Computed values

O₆Sc₂SrTi (P3̄m1) by r2SCAN (remark: doubtful) → orientationally averaged effective hole mass (harmonic average) 1.614 m₀
AuH4WNS4 (I-4) by r2SCAN+D3(BJ) → orientationally averaged effective hole mass (harmonic average) 2.357 m₀
BaBi₂S₄ (R3̄m) by LDA → orientationally averaged effective hole mass (harmonic average) 0.383 m₀
Cl₃Cs (R3̄m) by HISS (remark: doubtful) → orientationally averaged effective hole mass (harmonic average) 2.290 m₀
CsO₈S₂Sc (P3̄m1) by TASK (remark: doubtful) → orientationally averaged effective hole mass (harmonic average) 3.672 m₀
FrRbK2OI2 (I4mm) by r2SCAN+D3(BJ) (remark: doubtful) → orientationally averaged effective hole mass (harmonic average) 2.033 m₀
Cs₃CuF₆ (P1̄) by PBEsol (remark: doubtful) → orientationally averaged effective hole mass (harmonic average) 1.934 m₀
CdMgZn3S2Te3 (Cm) by WC (remark: doubtful) → orientationally averaged effective hole mass (harmonic average) 0.241 m₀